Calculations on Zn incorporated on the Co sublattice in LaCoNi (P-6m2) (site fraction 1/8) with HSE06 yield an electronic DOS in a window of about ±0.4 eV centered on the Fermi energy of 0.508 states/eV per atom, an electron spin polarization in an energy window around EF of -12.92 %, a total magnetic moment per cell of 13.57 Bohr magnetons and a maximum local spin moment of 2.059 Bohr magnetons.